MeSH adsorbed on α-cristobalite SiO2(101) with 2.4 OSiMe3 and 2.4 OH per nm², coverage 0.61 per nm², intact by r2SCAN+rVV10 (remark: distant slab atoms move, so it may depend on the cell's size; one of several forms of this termination) → shortest hydrogen bond (O-H···S, from the surface's H to the acceptor) 2.26 Å, largest change in S-H bond length on adsorption 0.005 Å, largest change in S-C bond length on adsorption 0.002 Å, largest change in C-H bond length on adsorption 0.000 Å